Simulation summary

When CaFeAuSi2 [I-4m2, #119] is calculated with DFT (PBEsol) (remark: not the ground state), the net magnetization is 0.33 μB per atom.

When V2CrMo [P4/mmm, #123] (lattice parameters set to V2CrMn values) is calculated with DFT (PBEsol), the net magnetization is 0.00 μB per atom.

We ran DFT (PBEsol) on A-type europia [P-3m1, #164] and found that its net magnetization is 2.40 μB per atom.

When C15 ZrFe2 [Fd-3m, #227] is calculated with DFT (r2SCAN), the net magnetization is 1.18 μB per atom. Experiment gives it a saturation moment per atom of 1.04 μB (cubic Laves, polycrystal, 4.2 K, saturation magnetization).

We ran DFT (r2SCAN) on Mn2C [I4/mcm, #140] (lattice parameters set to Mn2B values) and found that its net magnetization is 1.31 μB per atom.

We ran DFT (PBEsol) on CaCePd2As2 [Pmma, #51] (-0.8% axial strain in the [001] direction) and found that its net magnetization is 0.03 μB per atom.

When Fe2Co9Pd [P3m1, #156] is calculated with DFT-LDA, the net magnetization is 1.58 μB per atom.

When VGaO3 [P63/mmc, #194] is calculated with DFT (PBEsol), the net magnetization is 0.40 μB per atom.

When RbCrSe2 [R-3m, #166] (AFM ↑↓↑↓) is calculated with optPBE-vdW, the net magnetization is 0.00 μB per atom.

When MoRu4Ge3 [I4/mmm, #139] is calculated with SCAN, the net magnetization is 0.21 μB per atom.

We ran DFT-LDA on VPt3Se6Te2 [P3m1] (+2% uniaxial strain along [11-20], other dimensions held) and found that its net magnetization is 0.13 μB per atom.

We ran r²SCAN-L on Pd3Co [P63/mmc] and found that its net magnetization is 0.77 μB per atom. In the lab, Pd3Co (phase not stated) shows a saturation moment per atom of 0.85 μB (extrapolated to 0 K and infinite field, magnetic induction).